First-principles data

HSE06 (partly with r2SCAN force constants) + T-matrix and Boltzmann transport gives Fe at the In position (FeIn) in ZnInGaO4 (zinc indium gallium oxide) in No. 160 (RTA at 300 K, ordered configuration, 1×10²⁰ cm⁻³ defects in the +2 charge state with 3 unpaired electrons each, without scattering by free carriers) (remark: the same calculation in r2SCAN missed its lab check on dopants that give free carriers; the defect's scattering is probably a little low; leaves out scattering by the defect's spin or reorientation; the change in the bonds probably reaches beyond the atoms calculated; the real, disordered material conducts heat much less well) a phonon mean free path (below which 50% of the heat is carried) of 210 nm.